First-principles data

| crystal | space group | functional | remark | formation energy [eV per atom] |
|---|---|---|---|---|
| VNbO$_4$ | No. 65 | revPBE | - | -2.48 |
| Au$_3$In$_4$Sn | No. 99 | PBE+D3(BJ) | - | -0.09 |
| MnFeP2O6 | Cm | DFT (PBE) | - | -1.44 |
| Tb$_2$EuPd$_3$ | No. 62 | PBE+U | - | -0.79 |
| MgSnSSe | R3m | PET-OMat-S (machine-learned potential) | - | -0.82 |
| Mg$_4$NSbBr$_2$ | No. 119 | PBE+D3 | - | -0.71 |
| honeycomb Na$_2$IrO$_3$ | - | DFT (PBE) | - | -1.21 |
| In$_2$Al$_4$N$_5$Sb | No. 156 | PET-OMAD-S (machine-learned potential) | doubtful: it includes the strain energy of another functional's geometry | -0.82 |